A sheet of VS2 was studied in PBEsol, where its density of states within about 0.2 eV of the Fermi level equals 0.723 states/eV per atom, its spin polarisation near the Fermi level equals -0.56 % and its largest spin moment on one atom equals 0.187 μB.

Within vdW-DF-cx, a sheet of InS is found to have a theoretical smallest direct gap of 2.030 eV.

Within GFN1-xTB (tight binding), ordered Hf₀.₅Ti₀.₅VCN (space group P4/mmm) (SL with (m, n) = (1, 1)) is found to have a bulk modulus of 230 GPa.

Within MACE-MPA-0 (machine-learned potential), ScInAlGaO₆ (space group R3) (SL with (m, n) = (2, 2)) is found to have a volume of 10.8 Å³ per atom.

Within PET-MAD-S 1.6 (machine-learned potential), an ultrathin sheet of tungsten sulfide WS₂ (remark: doubtful: it includes the strain energy of another functional's geometry) is found to have a formation energy of -0.93 eV per atom.

Within MACE-MPA-0 (machine-learned potential), GaB₂N₃ (space group P3m1) is found to have a formation energy of -0.64 eV per atom.

Within PBE+D3(BJ), an ultrathin sheet of Cd₂PCl (bilayer, 0° twist, Cd at the hollow site) is found to have a theoretical band gap of 0.00 eV.

Within optB86b-vdW, an ultrathin sheet of SnSTe (bilayer, 180° twist, Te on top of S) is found to have a density of states within about 0.2 eV of the Fermi level of 0.436 states/eV per atom and a binding energy of the two layers of 0.252 J/m².

Within HSE06@PBE, an ultrathin sheet of ordered GaTe₀.₅Se₀.₅ (parallel-stacked bilayer, Te on top of Se) is found to have a theoretical smallest direct gap of 1.601 eV.

An ultrathin sheet of cadmium chloride CdCl₂ (two monolayers stacked with a 180° twist, chlorine above chlorine) was studied in HSE03, where its theoretical smallest direct gap equals 4.979 eV.

Within PBEsol, intermetallic Ni₂AgCuSn₄ (space group P2/m) is found to have a lattice constant a of 5.207 Å, a lattice constant b of 4.021 Å, a lattice constant c of 7.035 Å, a density of 8.610 g/cm³, a mean distance to the nearest neighbour of 2.575 Å and a β of the conventional cell of 90.19 °.

wurtzite MgO (space group P63mc) was studied in PBE, where its density equals 2.756 g/cm³, its mean distance to the nearest neighbour equals 1.990 Å, its lattice constant a equals 3.312 Å, its lattice constant c equals 5.113 Å and its mean distance from Mg to its 4 nearest neighbours equals 1.994 Å. When MgO (periclase, Fm-3m) is measured, the density is 3.6 g/cm³ (298 K).

ordered Sn₀.₅Si₀.₅O₂ (space group Pmn2₁) was studied in PBEsol, where its theoretical band gap equals 1.96 eV.

An ultrathin sheet of molybdenum telluride MoTe₂ was studied in rev-vdW-DF2, where its electron affinity equals 3.97 eV.

An ultrathin sheet of gallium sulfide GaS (bilayer, 0° twist, S at the hollow site) was studied in PBE+D3(BJ), where its ionization energy equals 5.98 eV.

intermetallic Ti₄CoNiCu₂ (space group P4mm) (SL with (m, n) = (1, 1)) was studied in MS2, where its density of states within about 0.4 eV of the Fermi level equals 0.794 states/eV per atom, its spin polarisation near the Fermi level equals -12.16 % and its largest spin moment on one atom equals 1.384 μB.

Hf₂Zr₂CN₃ (space group C2/m) (SL with (m, n) = (2, 2)) was studied in optB86b-vdW, where its formation energy equals -1.79 eV per atom.

ordered Al₀.₅Ga₀.₅P (space group P4̄m2) (SL with (m, n) = (3, 3)) was studied in GLLB-SC, where its electron effective mass equals 0.37 electron masses.

Within r2SCAN, an ultrathin sheet of GeSb₂Se₄ (remark: doubtful) is found to have an electron affinity of 5.54 eV.

An ultrathin sheet of HfSTe was studied in rSCAN, where its work function equals 4.75 eV.

the cobalt nickel nitride Co₃Ni₃N₂ (space group P321) (SL with (m, n) = (1, 1)) was studied in MACE-MPA-0 (machine-learned potential), where its formation energy equals 0.02 eV per atom.

Within PBE, an ultrathin sheet of GeSe₂ (bilayer, parallel stacking, Se above subsurface Se) is found to have a density of states within about 0.2 eV of the Fermi level of 0.257 states/eV per atom.

Within HSE06@PBE, an ultrathin sheet of gallium selenide GaSe (two monolayers stacked with a 180° twist, selenium above selenium) is found to have a theoretical smallest direct gap of 2.498 eV.

An ultrathin sheet of WSeTe (bilayer, 180° twist, Se above a hollow site) was studied in HSE06 (remark: doubtful), where its ionization energy equals 4.35 eV.